Computed values

[DFT (r2SCAN)] tetragonal K₂HgSnTe₄ (space group I-42m): shear modulus = 10 GPa, Young's modulus = 26 GPa
[r2SCAN+rVV10] YScZn (space group P4/nmm): shear modulus = 39 GPa, Young's modulus = 97 GPa
[r2SCAN+rVV10] CaNi3Zn2 (space group P6/mmm): shear modulus = 61 GPa, Young's modulus = 157 GPa
[r2SCAN+rVV10] monoclinic BaGdCl₅ (space group C2/c): shear modulus = 18 GPa, Young's modulus = 49 GPa
[DFT (r2SCAN)] tetragonal AgCuAl₂Se₄ (space group I-42m): shear modulus = 23 GPa, Young's modulus = 63 GPa
[DFT (r2SCAN)] rhombohedral Zr₅Sn₂C₃ (space group R-3m): shear modulus = 101 GPa, Young's modulus = 248 GPa
[DFT (r2SCAN)] Li4YAs2 (space group R-3m): shear modulus = 46 GPa, Young's modulus = 107 GPa
[DFT (r2SCAN)] triclinic Li₄TeO₅ (space group P-1): shear modulus = 59 GPa, Young's modulus = 144 GPa